Experimentally, TiS2 (P-3m1) has a density of 3.22 g/cm³ (293 K). We ran vdW-DF3-opt2 on 1T-TiS2 and found that its density is 3.34 g/cm³, its energy above competing phases is -17 meV/atom and its states at Fermi level is 0.15 per eV per atom. We ran r²SCAN on MnLaSbO6 (#149) (remark: the magnetic order is undecided) and found that its magnetic moment is 0.33 μB/atom.